Relaxed structures from a DFT study of interstitial Ni at the P core of the Lomer edge dislocation in GaP (F-43m)

They can include metastable forms and reference structures, such as a clean host or a free molecule. Learned potentials proposed many of the starting structures, and made any amorphous part.

The defect in the dipole's cell (Ga280NiP280, charge +1, net moment 1 μB), relaxed in r2SCAN:
561
Lattice="19.1433 -19.3605 -1.9294 19.1434 19.3605 1.9258 0 0 15.4207" pbc="T T T"
Ga 19.167 -17.299 -0.003
P 17.362 -15.866 -0.003
P 21.183 -15.918 -0.003
Ga 19.657 -11.771 -0.003
Ga 23.495 -11.809 -0.003
Ga 15.91 -11.671 -0.002
Ga 12.146 -11.508 0
P 25.494 -10.461 -0.003
P 21.595 -10.391 -0.003
P 14.077 -10.261 -0.002
P 17.82 -10.334 -0.003
P 10.211 -10.247 -0.001
Ga 8.29 -6.416 0
Ga 12.127 -6.414 -0.002
Ga 15.879 -6.305 -0.004
Ga 19.601 -6.222 -0.003
Ga 23.455 -6.213 -0.004
Ga 27.384 -6.133 -0.004
Ga 31.328 -6.135 -0.006
P 10.209 -5.168 -0.002
P 6.462 -5.017 0.001
P 13.956 -5.017 -0.004
P 17.665 -4.839 -0.002
P 21.476 -4.826 -0.002
P 25.358 -4.777 -0.005
P 33.348 -4.774 -0.003
P 29.36 -4.669 -0.008
Ga 8.988 -1.199 -0.002
Ga 11.426 -1.201 -0.004
Ga 5.318 -0.787 0
Ga 15.101 -0.788 -0.003
Ga 1.465 -0.711 0
Ga 18.955 -0.713 -0.002
Ga 22.842 -0.67 -0.001
Ga 35.868 -0.668 -0.003
Ga 26.798 -0.592 0
Ga 31.919 -0.577 -0.002
P 18.788 -18.645 1.925
Ga 21.396 -14.552 1.925
Ga 17.582 -14.507 1.925
P 23.408 -13.205 1.924
P 19.541 -13.138 1.924
P 15.834 -12.994 1.925
Ga 10.211 -8.958 1.927
Ga 14.073 -8.969 1.925
Ga 17.827 -8.994 1.924
Ga 21.603 -9.001 1.924
Ga 25.488 -9.029 1.924
P 8.273 -7.703 1.928
P 12.147 -7.701 1.925
P 15.947 -7.62 1.924
P 19.694 -7.591 1.925
P 23.534 -7.616 1.924
P 27.421 -7.569 1.924
Ga 10.205 -3.895 1.926
Ga 6.565 -3.71 1.929
Ga 13.852 -3.708 1.923
Ga 17.477 -3.483 1.925
Ga 21.298 -3.451 1.926
Ga 25.235 -3.382 1.923
Ga 33.48 -3.375 1.925
Ga 29.366 -3.242 1.919
P 8.458 -2.436 1.926
P 11.956 -2.438 1.925
P 4.912 -2.123 1.927
P 15.507 -2.124 1.926
P 19.294 -2.062 1.926
P 23.156 -2.028 1.929
P 27.18 -1.962 1.913
P 35.557 -2.032 1.924
P 31.554 -1.931 1.925
Ga 7.863 1.831 1.927
Ga 12.551 1.828 1.926
Ga 3.885 2.016 1.927
Ga 16.528 2.014 1.926
Ga 20.383 2.066 1.92
Ga 24.154 2.126 1.897
Ga 34.523 2.12 1.924
Ga 27.676 2.566 1.921
Ga 30.995 2.568 1.933
P 10.209 2.982 1.927
P 5.993 3.327 1.926
P 14.42 3.325 1.927
P 18.37 3.445 1.926
P 22.185 3.5 1.922
P 25.743 3.811 1.878
P 32.937 3.771 1.924
P 29.336 4.108 1.929
Ga 8.27 7.413 1.926
Ga 12.146 7.413 1.926
Ga 16.062 7.552 1.927
Ga 19.899 7.592 1.927
Ga 23.641 7.704 1.924
Ga 27.415 7.864 1.927
P 10.209 8.878 1.926
P 14.066 8.9 1.926
P 17.962 8.971 1.927
P 21.732 9.036 1.925
P 25.48 9.104 1.926
Ga 19.96 13.141 1.926
Ga 23.681 13.057 1.927
Ga 16.107 13.15 1.926
P 18.087 14.535 1.926
P 21.897 14.524 1.926
Ga 19.167 -17.299 3.853
P 17.362 -15.866 3.852
P 21.183 -15.918 3.852
Ga 19.657 -11.771 3.852
Ga 23.496 -11.808 3.852
Ga 15.91 -11.671 3.852
Ga 12.146 -11.508 3.852
P 25.494 -10.461 3.852
P 21.595 -10.391 3.852
P 14.077 -10.261 3.852
P 17.82 -10.334 3.852
P 10.211 -10.247 3.854
Ga 8.29 -6.416 3.855
Ga 12.127 -6.414 3.853
Ga 15.879 -6.305 3.851
Ga 19.602 -6.222 3.852
Ga 23.456 -6.213 3.852
Ga 27.386 -6.133 3.852
Ga 31.327 -6.134 3.852
P 10.209 -5.168 3.855
P 6.462 -5.017 3.856
P 13.956 -5.017 3.852
P 17.665 -4.839 3.853
P 21.476 -4.827 3.853
P 25.361 -4.777 3.852
P 33.348 -4.774 3.852
P 29.36 -4.667 3.852
Ga 8.988 -1.2 3.856
Ga 11.426 -1.202 3.854
Ga 5.318 -0.787 3.855
Ga 15.101 -0.788 3.853
Ga 1.467 -0.711 3.855
Ga 18.953 -0.713 3.854
Ga 22.809 -0.657 3.853
Ga 35.874 -0.669 3.851
Ga 26.809 -0.644 3.853
Ga 31.926 -0.574 3.852
P 7.427 0.51 3.854
P 12.991 0.507 3.854
P 3.517 0.67 3.854
P 16.902 0.67 3.854
P 20.768 0.729 3.854
P 24.716 0.711 3.854
P 34.05 0.785 3.851
P 28.205 1.276 3.852
P 30.473 1.287 3.852
Ni 25.683 2.665 3.853
Ga 10.208 4.452 3.854
Ga 6.154 4.713 3.854
Ga 14.259 4.711 3.855
Ga 18.158 4.811 3.854
Ga 21.97 4.851 3.854
Ga 33.041 5.091 3.852
Ga 25.641 5.156 3.853
Ga 29.349 5.356 3.852
P 8.249 5.967 3.854
P 12.166 5.967 3.854
P 16.148 6.156 3.855
P 20.013 6.224 3.855
P 23.697 6.387 3.854
P 27.429 6.582 3.853
P 31.279 6.569 3.852
Ga 10.21 10.323 3.854
Ga 14.074 10.332 3.854
Ga 17.956 10.361 3.855
Ga 21.729 10.372 3.855
Ga 25.486 10.396 3.854
P 16.027 11.746 3.854
P 23.612 11.743 3.855
P 12.144 11.791 3.853
P 19.863 11.774 3.854
Ga 18.27 15.909 3.854
Ga 22.086 15.879 3.854
P 20.271 17.299 3.853
P 18.785 -18.645 5.78
Ga 21.396 -14.552 5.78
Ga 17.583 -14.507 5.78
P 23.408 -13.205 5.779
P 19.542 -13.138 5.779
P 15.835 -12.994 5.78
Ga 10.211 -8.959 5.782
Ga 14.073 -8.969 5.78
Ga 17.827 -8.995 5.779
Ga 21.603 -9.002 5.779
Ga 25.488 -9.029 5.78
P 8.273 -7.703 5.783
P 12.147 -7.702 5.781
P 15.947 -7.621 5.779
P 19.695 -7.591 5.78
P 23.534 -7.616 5.78
P 27.421 -7.569 5.78
Ga 10.205 -3.894 5.782
Ga 6.565 -3.71 5.784
Ga 13.851 -3.708 5.779
Ga 17.477 -3.483 5.78
Ga 21.298 -3.451 5.78
Ga 25.235 -3.382 5.781
Ga 33.48 -3.375 5.78
Ga 29.366 -3.242 5.786
P 8.458 -2.435 5.784
P 11.957 -2.438 5.783
P 4.912 -2.123 5.783
P 15.507 -2.124 5.781
P 19.294 -2.062 5.781
P 23.156 -2.028 5.777
P 27.18 -1.962 5.793
P 35.557 -2.031 5.779
P 31.554 -1.931 5.779
Ga 7.863 1.831 5.782
Ga 12.551 1.828 5.782
Ga 3.885 2.016 5.782
Ga 16.528 2.014 5.782
Ga 20.384 2.066 5.788
Ga 24.154 2.126 5.81
Ga 34.523 2.12 5.778
Ga 27.676 2.566 5.783
Ga 30.995 2.568 5.772
P 10.209 2.982 5.782
P 5.993 3.327 5.781
P 14.421 3.325 5.782
P 18.37 3.445 5.783
P 22.185 3.5 5.786
P 25.743 3.812 5.828
P 32.937 3.771 5.779
P 29.335 4.108 5.776
Ga 8.271 7.413 5.782
Ga 12.146 7.414 5.782
Ga 16.062 7.553 5.783
Ga 19.899 7.592 5.782
Ga 23.641 7.704 5.784
Ga 27.415 7.863 5.78
P 10.209 8.878 5.782
P 14.066 8.9 5.782
P 17.962 8.971 5.783
P 21.732 9.036 5.784
P 25.48 9.104 5.781
Ga 19.96 13.141 5.782
Ga 23.681 13.057 5.783
Ga 16.107 13.15 5.782
P 18.087 14.535 5.782
P 21.897 14.524 5.782
Ga 19.168 -17.3 7.708
P 17.364 -15.867 7.707
P 21.183 -15.918 7.707
Ga 19.657 -11.771 7.707
Ga 23.496 -11.809 7.707
Ga 15.91 -11.671 7.708
Ga 12.147 -11.509 7.707
P 25.494 -10.461 7.707
P 21.595 -10.391 7.707
P 14.078 -10.261 7.707
P 17.82 -10.334 7.707
P 10.214 -10.245 7.712
Ga 8.29 -6.415 7.71
Ga 12.128 -6.413 7.707
Ga 15.879 -6.306 7.706
Ga 19.601 -6.222 7.707
Ga 23.455 -6.213 7.708
Ga 27.384 -6.133 7.708
Ga 31.328 -6.135 7.71
P 10.209 -5.168 7.71
P 6.462 -5.017 7.711
P 13.958 -5.017 7.706
P 17.665 -4.839 7.707
P 21.476 -4.826 7.707
P 25.358 -4.777 7.71
P 33.347 -4.773 7.708
P 29.36 -4.669 7.713
Ga 8.99 -1.196 7.711
Ga 11.423 -1.197 7.71
Ga 5.317 -0.786 7.711
Ga 15.1 -0.788 7.709
Ga 1.465 -0.711 7.71
Ga 18.954 -0.713 7.709
Ga 22.842 -0.67 7.707
Ga 35.868 -0.668 7.706
Ga 26.797 -0.591 7.705
Ga 31.919 -0.577 7.706
P 7.425 0.511 7.709
P 12.992 0.508 7.71
P 3.516 0.67 7.71
P 16.902 0.669 7.709
P 20.777 0.715 7.709
P 24.671 0.78 7.709
P 34.043 0.787 7.706
P 28.228 1.288 7.708
P 30.469 1.292 7.705
Ga 10.208 4.452 7.71
Ga 6.154 4.713 7.709
Ga 14.26 4.711 7.71
Ga 18.16 4.811 7.711
Ga 21.97 4.856 7.714
Ga 25.657 5.143 7.748
Ga 33.042 5.092 7.706
Ga 29.35 5.359 7.701
P 8.249 5.967 7.709
P 12.167 5.967 7.71
P 16.149 6.155 7.71
P 20.013 6.226 7.712
P 23.707 6.383 7.713
P 27.432 6.591 7.712
P 31.281 6.57 7.705
Ga 10.21 10.323 7.71
Ga 14.074 10.332 7.71
Ga 17.957 10.361 7.71
Ga 21.729 10.373 7.712
Ga 25.487 10.395 7.71
P 16.027 11.746 7.71
P 23.612 11.742 7.71
P 12.144 11.791 7.71
P 19.863 11.774 7.711
Ga 18.27 15.91 7.709
Ga 22.086 15.88 7.709
P 20.27 17.299 7.708
P 18.785 -18.645 9.636
Ga 21.396 -14.552 9.635
Ga 17.583 -14.508 9.635
P 23.408 -13.205 9.634
P 19.542 -13.138 9.635
P 15.836 -12.994 9.636
Ga 10.214 -8.954 9.637
Ga 14.073 -8.97 9.635
Ga 17.828 -8.994 9.634
Ga 21.602 -9.002 9.635
Ga 25.487 -9.029 9.635
P 8.274 -7.702 9.638
P 12.15 -7.699 9.636
P 15.948 -7.621 9.634
P 19.695 -7.591 9.634
P 23.533 -7.617 9.635
P 27.42 -7.569 9.636
Ga 10.205 -3.892 9.637
Ga 6.566 -3.71 9.639
Ga 13.85 -3.709 9.634
Ga 17.476 -3.483 9.635
Ga 21.294 -3.453 9.636
Ga 25.228 -3.377 9.636
Ga 33.478 -3.374 9.635
Ga 29.357 -3.232 9.636
P 8.456 -2.435 9.637
P 11.958 -2.438 9.636
P 4.912 -2.124 9.638
P 15.506 -2.125 9.636
P 19.292 -2.063 9.636
P 23.15 -2.032 9.636
P 35.554 -2.031 9.634
P 27.158 -1.935 9.638
P 31.55 -1.929 9.635
Ga 7.862 1.832 9.637
Ga 12.553 1.829 9.637
Ga 3.885 2.015 9.637
Ga 16.532 2.014 9.637
Ga 20.393 2.06 9.637
Ga 24.18 2.117 9.633
Ga 34.526 2.119 9.633
Ga 27.701 2.574 9.632
Ga 31 2.572 9.632
P 10.209 2.982 9.637
P 5.992 3.327 9.636
P 14.424 3.325 9.638
P 18.377 3.442 9.637
P 22.197 3.494 9.637
P 25.759 3.775 9.639
P 32.942 3.772 9.634
P 29.35 4.12 9.634
Ga 8.271 7.413 9.637
Ga 12.147 7.413 9.637
Ga 16.063 7.552 9.638
Ga 19.9 7.593 9.639
Ga 23.644 7.702 9.643
Ga 27.419 7.866 9.642
P 10.209 8.878 9.637
P 14.067 8.9 9.638
P 17.963 8.971 9.638
P 21.734 9.035 9.64
P 25.482 9.104 9.638
Ga 19.959 13.143 9.637
Ga 23.682 13.058 9.638
Ga 16.107 13.151 9.637
P 18.086 14.536 9.637
P 21.897 14.524 9.637
Ga 19.168 -17.3 11.563
P 17.364 -15.867 11.563
P 21.183 -15.918 11.563
Ga 19.657 -11.771 11.562
Ga 23.495 -11.809 11.562
Ga 15.911 -11.671 11.563
Ga 12.147 -11.508 11.565
P 25.494 -10.461 11.562
P 21.595 -10.391 11.562
P 14.078 -10.261 11.564
P 17.82 -10.334 11.562
P 10.214 -10.245 11.562
Ga 8.29 -6.415 11.566
Ga 12.128 -6.413 11.564
Ga 15.879 -6.306 11.562
Ga 19.6 -6.223 11.562
Ga 23.454 -6.213 11.563
Ga 27.382 -6.132 11.563
Ga 31.325 -6.132 11.563
P 10.209 -5.168 11.564
P 6.461 -5.017 11.567
P 13.957 -5.017 11.562
P 17.664 -4.839 11.563
P 21.474 -4.828 11.563
P 25.358 -4.776 11.563
P 33.346 -4.772 11.563
P 29.354 -4.663 11.563
Ga 8.99 -1.195 11.564
Ga 11.423 -1.197 11.562
Ga 5.317 -0.786 11.565
Ga 15.1 -0.788 11.563
Ga 1.464 -0.711 11.565
Ga 18.954 -0.713 11.564
Ga 22.838 -0.669 11.563
Ga 35.868 -0.668 11.562
Ga 26.788 -0.579 11.563
Ga 31.918 -0.576 11.562
P 7.425 0.511 11.564
P 12.992 0.508 11.565
P 3.516 0.67 11.565
P 16.902 0.669 11.564
P 20.776 0.715 11.564
P 24.663 0.788 11.564
P 34.043 0.787 11.562
P 28.23 1.295 11.563
P 30.471 1.295 11.563
Ga 10.209 4.451 11.564
Ga 6.154 4.712 11.564
Ga 14.261 4.711 11.565
Ga 18.163 4.809 11.565
Ga 21.977 4.854 11.564
Ga 25.66 5.097 11.564
Ga 33.042 5.092 11.562
Ga 29.351 5.366 11.563
P 8.249 5.966 11.564
P 12.168 5.966 11.565
P 16.152 6.154 11.565
P 20.018 6.223 11.565
P 23.722 6.371 11.564
P 27.421 6.576 11.563
P 31.283 6.572 11.562
Ga 10.21 10.322 11.565
Ga 14.075 10.331 11.566
Ga 17.956 10.362 11.565
Ga 21.729 10.375 11.565
Ga 25.487 10.397 11.565
P 16.026 11.746 11.565
P 23.612 11.744 11.565
P 12.144 11.79 11.566
P 19.863 11.775 11.565
Ga 18.268 15.911 11.564
Ga 22.085 15.88 11.564
P 20.269 17.299 11.563
P 18.785 -18.645 13.491
Ga 21.396 -14.552 13.49
Ga 17.583 -14.507 13.491
P 23.408 -13.205 13.49
P 19.542 -13.138 13.49
P 15.836 -12.994 13.491
Ga 10.21 -8.959 13.492
Ga 14.073 -8.969 13.491
Ga 17.827 -8.994 13.49
Ga 21.602 -9.002 13.49
Ga 25.487 -9.029 13.49
P 8.273 -7.703 13.493
P 12.147 -7.702 13.491
P 15.947 -7.621 13.49
P 19.694 -7.591 13.491
P 23.533 -7.617 13.49
P 27.42 -7.569 13.49
Ga 10.204 -3.893 13.492
Ga 6.565 -3.71 13.495
Ga 13.851 -3.708 13.489
Ga 17.476 -3.483 13.49
Ga 21.294 -3.453 13.49
Ga 25.228 -3.377 13.489
Ga 33.478 -3.374 13.49
Ga 29.357 -3.232 13.489
P 8.457 -2.435 13.49
P 11.957 -2.438 13.489
P 4.912 -2.123 13.493
P 15.507 -2.124 13.491
P 19.292 -2.063 13.491
P 23.151 -2.032 13.491
P 35.555 -2.031 13.49
P 27.158 -1.935 13.488
P 31.55 -1.929 13.49
Ga 7.863 1.831 13.492
Ga 12.552 1.828 13.492
Ga 3.885 2.016 13.492
Ga 16.532 2.014 13.492
Ga 20.393 2.06 13.492
Ga 24.18 2.117 13.495
Ga 34.526 2.119 13.49
Ga 27.701 2.574 13.493
Ga 31 2.572 13.493
P 10.209 2.982 13.492
P 5.993 3.327 13.492
P 14.423 3.325 13.493
P 18.377 3.442 13.492
P 22.197 3.494 13.492
P 25.759 3.775 13.488
P 32.942 3.772 13.49
P 29.35 4.12 13.492
Ga 8.271 7.413 13.492
Ga 12.147 7.413 13.492
Ga 16.063 7.552 13.492
Ga 19.9 7.592 13.491
Ga 23.644 7.702 13.486
Ga 27.419 7.866 13.485
P 10.209 8.877 13.492
P 14.067 8.899 13.492
P 17.963 8.971 13.492
P 21.734 9.035 13.49
P 25.482 9.104 13.491
Ga 19.959 13.143 13.492
Ga 23.681 13.058 13.493
Ga 16.106 13.151 13.492
P 18.085 14.537 13.492
P 21.896 14.524 13.492
P 7.427 0.51 15.419
P 12.991 0.507 15.42
P 3.516 0.67 15.42
P 16.902 0.669 15.42
P 20.777 0.715 15.419
P 24.671 0.78 15.419
P 34.043 0.787 15.417
P 28.228 1.288 15.418
P 30.469 1.292 15.421
Ga 10.208 4.451 15.419
Ga 6.154 4.712 15.419
Ga 14.26 4.711 15.42
Ga 18.16 4.81 15.418
Ga 21.97 4.856 15.415
Ga 25.657 5.143 15.38
Ga 33.042 5.092 15.418
Ga 29.35 5.359 15.424
P 8.249 5.966 15.42
P 12.167 5.966 15.42
P 16.149 6.155 15.42
P 20.013 6.226 15.419
P 23.707 6.383 15.416
P 27.432 6.591 15.415
P 31.281 6.57 15.419
Ga 10.21 10.322 15.419
Ga 14.075 10.331 15.419
Ga 17.957 10.361 15.42
Ga 21.729 10.373 15.418
Ga 25.487 10.395 15.419
P 16.027 11.746 15.42
P 23.612 11.742 15.42
P 12.144 11.79 15.418
P 19.863 11.774 15.419
Ga 18.268 15.91 15.42
Ga 22.085 15.88 15.419
P 20.269 17.299 15.419
